- As4Se3SBr4 [Cm]: HSE03 (remark: doubtful: it includes the strain energy of another functional's geometry) formation energy referenced to the P21/m phases of AsSeBr and AsSBr -1.559 meV atom⁻¹